Simulation summary

Mn₃Ir₂Se₈ (C2/m, monoclinic) by hybrid DFT (HSE06) (remark: not the ground state) -> calculated band gap 0.00 eV
α-tin, (311) surface plane, 7.9 Å layer with hydrogen surface passivation by DFT (LDA) -> calculated band gap 0.90 eV [experimental value: bulk Sn (α, Fd-3m): band gap 0.0 eV (0 K)]
FeRh₂In (Fm3̄m, cubic) by HSE12s -> calculated band gap 0.00 eV
Zr₄NiS₈ (C2/m, monoclinic), (100) surface plane, 12.5 Å thin film by DFT (PBEsol) -> calculated band gap 0.00 eV